Task: estimate the dielectric-dependent r²SCAN hybrid on r²SCAN geometries result for Sn_Si at the 60° perfect dislocation in elemental silicon (Fd-3m, #227) (Burgers vector 1/2⟨110⟩, line along ⟨110⟩, glide plane (111), core structure: glide set, with a 5/7 ring and its core atoms paired along the line, one defect per 15.4 Å of line) (remark: the same calculation in r2SCAN missed its lab check).
Answer: defect–dislocation binding energy for q = 0, positive for attraction 0.82 eV

Task: estimate the RPBE on PBEsol geometries result for Zn on Mo's site at the ⟨100⟩ edge dislocation in Mo (Im-3m) (Burgers vector ⟨100⟩, line along ⟨011⟩, glide plane (011), one defect per 8.9 Å of line) (remark: the same calculation in r2SCAN missed its lab check in other metals).
Answer: defect–dislocation binding energy, positive for attraction 1.08 eV

Task: estimate the r²SCAN result for oxygen on the arsenic sublattice at the Ga-core 90° Shockley partial dislocation in gallium monoarsenide (F-43m, #216) (Burgers vector 1/6⟨112⟩, line along ⟨110⟩, glide plane (111), core structure: glide set, with the double-period reconstruction, one defect per 16.0 Å of line) (remark: this method missed its lab check in Si).
Answer: defect–dislocation binding energy for q = 0, positive for attraction 0.95 eV

Task: estimate the HSE06 on r²SCAN geometries result for 90° Shockley partial dislocation with an Li interstitial in germanium (Fd-3m, #227) (Burgers vector 1/6⟨112⟩, line along ⟨110⟩, glide plane (111), core structure: glide set, with the double-period reconstruction, one defect per 16.1 Å of line) (remark: the same calculation in r2SCAN missed its lab check in Si; an electronic state is unsure).
Answer: defect–dislocation binding energy for q = +1, positive for attraction 0.25 eV

Task: estimate the RPBE on PBEsol geometries result for bismuth replacing tungsten at the pure screw (1/2)⟨111⟩ dislocation in wolfram (Im-3m, #229) (dislocation with b = 1/2⟨111⟩ lying along ⟨111⟩, defect–image distance 8.2 Å along the line) (remark: the same calculation in r2SCAN missed its lab check).
Answer: defect–dislocation binding energy, positive for attraction 1.13 eV

Q: What does HSE06 on r²SCAN geometries give for interstitial F at the threading screw (c-type) dislocation in GaN (P63mc) (Burgers vector [0001], line along [0001], lowest core structure found, one defect per 10.4 Å of line) (remark: the same calculation in r2SCAN missed its lab check in Si; the core shifts or is rebuilt, so it depends on the defects' spacing)?
A: The defect–dislocation binding energy at EF = EV + 1.36 eV, positive for attraction is 3.53 eV and the defect–dislocation binding energy at EF = EV + 3.07 eV, positive for attraction is 1.79 eV.

Q: What does r²SCAN give for tin replacing silicon at the carbon-core 30° Shockley partial basal dislocation in carborundum (P6_3mc, #186) (4H polytype, Burgers vector 1/3⟨1-100⟩, line along ⟨11-20⟩, glide plane (0001), core structure: glide set, with its core atoms paired along the line, one defect per 12.3 Å of line) (remark: this method missed its lab check in Si)?
A: The defect–dislocation binding energy at EF = EV + 0.44 eV, positive for attraction is 0.79 eV and the defect–dislocation binding energy at EF = EV + 1.85 eV, positive for attraction is 1.11 eV.